Simulation summary

GaSb (F-43m), on the lattice of InSb / PBEsol / mean distance to the closest neighbouring atom: 2.824 Å / average of the 4 shortest interatomic distances from the Ga site: 2.824 Å
Ca4Mg7Zn (Amm2), -1% biaxial strain in the (001) plane / LDA / mean atomic volume: 24.6 Å³ per atom
magnesium nitride chloride (R-3m, #166), +1.5% shear strain between [11-20] and [1-100] / PBEsol / electron band mass: 0.24 m_e
Cr₂SSe (P3m1, #156), on the lattice of Mn2SSe / HSE06 / calculated energy band gap: 0.00 eV
GaNi2Al (Fm-3m) / WC / average DOS within approximately ±0.2 eV of the Fermi level: 0.423 states/eV per atom / mean Fermi velocity ⟨vF⟩: 7.206 10⁵ m/s
Sn₃CaSe₂S₂ (P4/mmm, #123), +2% biaxial strain in the (001) plane, other dimensions held / PET-OMAD-S (machine-learned potential) / strain energy per atom: 8.157 meV per atom / average of the two in-plane principal stresses (tension taken as positive): 2.537 GPa
Sc2AlInN4 (Imma), at 6 GPa / PET-OMat-S (machine-learned potential) / mean atomic volume: 10.9 Å³ per atom
Al₂GaAsSb₂ (Imm2, #44) / PBE / mean atomic volume: 28.0 Å³ per atom
TaMoCo₄ intermetallic (F-43m, #216) / r²SCAN / mean atomic volume: 12.1 Å³ per atom
magnesium gallium aluminum oxide (Mg₂GaAl₃O₈) (Cm, #8), +1.2% uniaxial strain along [010] / MACE-MPA-0+D3(BJ) (machine-learned potential) / strain energy per atom: 0.595 meV per atom / σ_uniaxial (tensile > 0): 1.544 GPa
fcc copper / PET-OMat-S (machine-learned potential) / Voigt–Reuss–Hill shear modulus: 48.87 GPa / Young's modulus (Voigt–Reuss–Hill average): 131.8 GPa / Poisson's ratio (Hill): 0.349 / speed of sound (longitudinal, polycrystalline): 4.846 km s⁻¹ / transverse wave speed cT in a polycrystalline solid: 2.336 km s⁻¹ / θD from elastic constants: 343.6 K; vs measured: shear modulus = 47 GPa (298 K), Young's modulus = 124 GPa (wire), Poisson's ratio = 0.34 (isotropic), longitudinal speed of sound = 4.7 km/s (polycrystal, 293 K), transverse speed of sound = 2.3 km/s (rolled), Debye temperature = 315 K (fcc)
lanthanum niobate (P-4m2, #115) / r²SCAN / directionally averaged hole effective mass (harmonic mean): 5.965 m_e
ZrGeSiN4 (Cm) / PET-OMAD-S (machine-learned potential) / formation energy per atom: -0.75 eV/atom
Ta3Mo2CrN6 (P3m1) / PBE (remark: doubtful: it includes the strain energy of another functional's geometry) / formation energy per atom: -0.64 eV/atom
scandium indium gallium selenide (Sc₂InGaSe₆) (R3, #146) / LDA / electron band mass: 0.21 m_e
WNbSSe₃ (P3m1, #156) / r²SCAN / average DOS within approximately ±0.2 eV of the Fermi level: 0.478 states/eV per atom
W3MoO12 (I4mm), +1.6% uniaxial strain along [001] / PBEsol / calculated energy band gap: 0.33 eV
AlGaPSb (R3m, #160) / PBEsol / calculated energy band gap: 0.26 eV
AlGaIn₂P₂As₂ (Pm, #6), +1.2% biaxial strain in the (010) plane / SevenNet-0 (machine-learned potential) / strain energy per atom: 2.357 meV per atom / average of the two in-plane principal stresses (tension taken as positive): 1.266 GPa
GeSiCSn (P3m1, #156) / PBE / formation energy per atom: 0.15 eV/atom
tungsten molybdenum oxide (WMoO₆) (Imma, #74), at 4 GPa / HSE06@PBE / calculated smallest valence-to-conduction band gap at the same k-point: 1.818 eV
TiBa₂SiO₆ (Fm-3m, #225) / MACE-MPA-0+D3(BJ) (machine-learned potential) / speed of sound (longitudinal, polycrystalline): 7.576 km s⁻¹ / transverse wave speed cT in a polycrystalline solid: 4.442 km s⁻¹ / θD from elastic constants: 643.4 K
AgCu₄Al₅ intermetallic (C2/m, #12), +2.4% uniaxial strain along [010] / PET-OMat-S (machine-learned potential) / strain energy per atom: 3.403 meV per atom / σ_uniaxial (tensile > 0): 3.097 GPa
Cd₂HgSTe₂ (P3m1, #156) / PBE (remark: without LO-TO splitting) / highest optical phonon frequency at Γ: 244 cm-1